A neutral vacant molybdenum site (Va_Mo) (site 3 of 3) in orthorhombic Mo3VSe8 (#25) (24-atom cell, chemical potentials of the pure elements) was studied in rVV10, where its formation enthalpy equals 4.6 eV.
Copper incorporated on the cobalt sublattice (CuCo) in monoclinic Li2CoGeS4 (#7) (substituted fraction x = 1/4) was studied in DFT (PBEsol), where its cell spin magnetic moment equals 9.989 μB and its largest single-site spin moment (m_max) equals 2.186 μB.
AA-stacked graphite (carbon) was studied in HSE12s, where its computed HOMO-LUMO energy gap ΔE_HL equals 0.000 eV.
A neutral lanthanum interstitial (La_i) in tetragonal BaLaTi2O5 (#123) (36-atom cell, chemical potentials of the pure elements) was studied in r2SCAN meta-GGA, where its formation enthalpy equals 8.1 eV.